Calculated properties

1. hexagonal LaGa2(0001)/hexagonal CdSe(10-10) stack: r2SCAN+rVV10 minimum atom–atom distance between film and substrate 3.02 angstrom, interface dipole -0.975 eV
2. fcc Pt(111)/rhombohedral SmSI(0001) stack: r2SCAN+rVV10 minimum atom–atom distance between film and substrate 2.80 angstrom, interface dipole 1.35 eV
3. I41md NbAs(101) on Pnma LaYO3(001): r2SCAN+rVV10 minimum atom–atom distance between film and substrate 2.00 angstrom, interface dipole 1.88 eV
4. tetragonal AgLaOS(001)/cubic Ge(100) stack: r2SCAN+rVV10 minimum atom–atom distance between film and substrate 2.54 angstrom, interface dipole -1.31 eV
5. hexagonal Cd(10-11)/orthorhombic MgTi2O5(001) stack: r2SCAN+rVV10 minimum atom–atom distance between film and substrate 2.36 angstrom, interface dipole 1.50 eV
6. fcc Ni(110)/CaFe2O4-type SrY2O4(001) stack: r2SCAN+rVV10 minimum atom–atom distance between film and substrate 1.92 angstrom, interface dipole 1.23 eV
7. P63/mmc C(0001) on R-3m KNdS2(10-14): r2SCAN+rVV10 minimum atom–atom distance between film and substrate 3.39 angstrom, interface dipole -0.354 eV
8. orthorhombic W2C(010)/chalcopyrite CaGeN2(100) stack: r2SCAN+rVV10 minimum atom–atom distance between film and substrate 1.44 angstrom, interface dipole 1.24 eV
9. orthorhombic InBr(010)/cubic Si(111) stack: r2SCAN+rVV10 minimum atom–atom distance between film and substrate 2.55 angstrom
10. P63/mmc Hf(0001) on Ia-3 Dy2O3(110): r2SCAN+rVV10 minimum atom–atom distance between film and substrate 2.03 angstrom, interface dipole 3.10 eV
11. hexagonal Hf(10-10)/α-CdP2(100) stack, lattice match 2: r2SCAN+rVV10 minimum atom–atom distance between film and substrate 2.46 angstrom, interface dipole 0.336 eV
12. tetragonal Ti2N(210)/zircon-type TaBO4(100) stack: r2SCAN+rVV10 minimum atom–atom distance between film and substrate 1.92 angstrom, interface dipole -0.453 eV
13. orthorhombic Cu2GeTe3(010)/cubic MgSe(100) stack: r2SCAN+rVV10 minimum atom–atom distance between film and substrate 2.54 angstrom, interface dipole 0.324 eV
14. B2 TbMg(100)/hexagonal ZnS(10-10) [4H polytype] stack: r2SCAN+rVV10 minimum atom–atom distance between film and substrate 2.65 angstrom, interface dipole -1.17 eV
15. I4/mcm Fe2B(101) on R3m GeTe(11-20): r2SCAN+rVV10 minimum atom–atom distance between film and substrate 2.18 angstrom, interface dipole -0.494 eV
16. Pnma Co2Si(101) on P21/m HfSe3(001): r2SCAN+rVV10 minimum atom–atom distance between film and substrate 2.17 angstrom, interface dipole 0.193 eV
17. I4/mmm MoSi2(001) on I4/mmm La2O2Te(101), fit 2: r2SCAN+rVV10 minimum atom–atom distance between film and substrate 2.57 angstrom, interface dipole 1.94 eV
18. I41/amd WB(001) on 6H SiC(10-10): r2SCAN+rVV10 minimum atom–atom distance between film and substrate 1.52 angstrom, interface dipole -0.709 eV
19. tetragonal WSi2(001)/c-BN(100) stack: r2SCAN+rVV10 minimum atom–atom distance between film and substrate 1.83 angstrom, interface dipole 0.108 eV
20. bcc W(100)/tetragonal HfO2(001) stack: r2SCAN+rVV10 minimum atom–atom distance between film and substrate 2.00 angstrom, interface dipole -0.329 eV
21. fcc Au(111)/vacancy-ordered double perovskite Cs2ZrCl6(111) stack: r2SCAN+rVV10 minimum atom–atom distance between film and substrate 3.24 angstrom, interface dipole 0.844 eV
22. R-3c AlF3(10-14) on P3221 SiO2(10-11), fit 2: r2SCAN+rVV10 minimum atom–atom distance between film and substrate 1.58 angstrom
23. I4/mmm In(001) on Cmcm Pd3S(001), fit 2: r2SCAN+rVV10 minimum atom–atom distance between film and substrate 2.65 angstrom
24. α-Ti3SiC2(0001)/cubic Cu3VS4(110) stack: r2SCAN+rVV10 minimum atom–atom distance between film and substrate 2.44 angstrom, interface dipole -0.662 eV